{"formula": "(110) AgAuSn surface", "sg": "F-43m", "case": "6.8 Å thick film", "xc": "HSE06 hybrid DFT", "electronic DOS in a window of about ±0.2 eV centered on the Fermi energy [states/eV per atom]": 0.387}
{"formula": "TaAu5", "sg": "P4/mmm", "xc": "r2SCAN+SOC", "electronic DOS in a window of about ±0.2 eV centered on the Fermi energy [states/eV per atom]": 0.452}
{"formula": "(100) La2Rh2In surface", "sg": "P4/mbm", "case": "11.4 Å thick film", "xc": "r2SCAN+SOC", "electronic DOS in a window of about ±0.2 eV centered on the Fermi energy [states/eV per atom]": 0.565}
{"formula": "(110) Mn4FeAl5 surface", "sg": "P4/mmm", "case": "7.9 Å thick film", "xc": "r2SCAN meta-GGA", "electronic DOS in a window of about ±0.2 eV centered on the Fermi energy [states/eV per atom]": 0.532, "spin polarization near E_F [%]": -49.92, "maximum local spin moment [μ_B]": 3.458}
{"formula": "(110) L21 HfNi2Ga surface", "case": "4.2 Å thick film", "xc": "DFT (PBEsol)", "electronic DOS in a window of about ±0.2 eV centered on the Fermi energy [states/eV per atom]": 0.934}
{"formula": "(11-20) Fe3Ga2 surface", "sg": "R-3m", "case": "6.1 Å thick film", "xc": "vdW-DF-cx", "electronic DOS in a window of about ±0.2 eV centered on the Fermi energy [states/eV per atom]": 0.946, "spin polarization near E_F [%]": -48.42, "maximum local spin moment [μ_B]": 2.477}
{"formula": "SrAg2In5", "case": "(010) film, about 12 Å thick (on the ordered crystal's own axes)", "xc": "HSE03", "electronic DOS in a window of about ±0.2 eV centered on the Fermi energy [states/eV per atom]": 0.344}
{"formula": "Sr2Pt2Sn", "sg": "C2/c", "xc": "r2SCAN meta-GGA", "electronic DOS in a window of about ±0.2 eV centered on the Fermi energy [states/eV per atom]": 0.490}
{"formula": "Zr2TiSi2", "sg": "P4/mbm", "case": "(100) surface, 6.8 Å film", "xc": "r2SCAN meta-GGA", "electronic DOS in a window of about ±0.2 eV centered on the Fermi energy [states/eV per atom]": 1.184}
{"formula": "(10-11) AgCu8 surface", "sg": "R-3", "case": "7.6 Å thick film", "xc": "r2SCAN meta-GGA", "electronic DOS in a window of about ±0.2 eV centered on the Fermi energy [states/eV per atom]": 0.317}
{"formula": "(110) Pd5Ag4Zn surface", "sg": "P4/mmm", "case": "8.0 Å thick film", "xc": "r2SCAN meta-GGA", "remark": "doubtful", "electronic DOS in a window of about ±0.2 eV centered on the Fermi energy [states/eV per atom]": 0.361}
{"formula": "Ti4Rh5Al", "sg": "P4/mmm", "xc": "N12", "electronic DOS in a window of about ±0.2 eV centered on the Fermi energy [states/eV per atom]": 1.037}
{"formula": "Mg4PtPdGe2", "case": "(11-20) film, about 9 Å thick", "xc": "MGGAC", "electronic DOS in a window of about ±0.2 eV centered on the Fermi energy [states/eV per atom]": 0.200}
{"formula": "(10-10) Zr2CuZn6 surface", "sg": "P-3m1", "case": "9.3 Å thick film", "xc": "r2SCAN meta-GGA", "electronic DOS in a window of about ±0.2 eV centered on the Fermi energy [states/eV per atom]": 0.581}
{"formula": "VCo2NiSi5", "sg": "Imm2", "xc": "DFT-LDA", "electronic DOS in a window of about ±0.2 eV centered on the Fermi energy [states/eV per atom]": 0.281}
{"formula": "(110) Sc3AuIn2 surface", "sg": "P4/mmm", "case": "9.4 Å thick film", "xc": "r2SCAN meta-GGA", "remark": "doubtful", "electronic DOS in a window of about ±0.2 eV centered on the Fermi energy [states/eV per atom]": 0.831}
{"formula": "Hf4CuZn", "sg": "P4/mcc", "case": "(101) surface, 7.9 Å film", "xc": "BEEF-vdW", "electronic DOS in a window of about ±0.2 eV centered on the Fermi energy [states/eV per atom]": 1.092}
{"formula": "(100) Au2Cu2Sn surface", "sg": "P4/mbm", "case": "13.8 Å thick film", "xc": "SG4", "electronic DOS in a window of about ±0.2 eV centered on the Fermi energy [states/eV per atom]": 0.334}
{"formula": "TiV6Mo5", "case": "slab cut parallel to the (010) plane, ~13 Å thick ({110} of the parent cubic lattice), outermost V replaced by Mn", "xc": "r2SCAN meta-GGA", "remark": "doubtful", "electronic DOS in a window of about ±0.2 eV centered on the Fermi energy [states/eV per atom]": 0.871, "spin polarization near E_F [%]": -6.77, "maximum local spin moment [μ_B]": 3.332}
{"formula": "(010) Ba3LaO4 surface", "sg": "C2/m", "case": "9.4 Å thick film", "xc": "DFT (PBEsol)", "electronic DOS in a window of about ±0.2 eV centered on the Fermi energy [states/eV per atom]": 0.354}
{"formula": "(100) YCo2Ge2 surface", "sg": "P4/nmm", "case": "8.0 Å thick film", "xc": "DFT-LDA", "electronic DOS in a window of about ±0.2 eV centered on the Fermi energy [states/eV per atom]": 0.745}
{"formula": "(11-20) Fe4PtNi3 surface", "sg": "R3m", "case": "5.1 Å thick film", "xc": "DFT (PBEsol)", "electronic DOS in a window of about ±0.2 eV centered on the Fermi energy [states/eV per atom]": 1.273, "spin polarization near E_F [%]": -63.59}
{"formula": "RhNi3", "sg": "P63/mmc", "xc": "v2-sregTM", "electronic DOS in a window of about ±0.2 eV centered on the Fermi energy [states/eV per atom]": 1.442, "spin polarization near E_F [%]": -73.45, "maximum local spin moment [μ_B]": 0.836}
{"formula": "(11-20) LaYPS surface", "sg": "R3m", "case": "6.1 Å thick film", "xc": "r2SCAN meta-GGA", "electronic DOS in a window of about ±0.2 eV centered on the Fermi energy [states/eV per atom]": 0.395}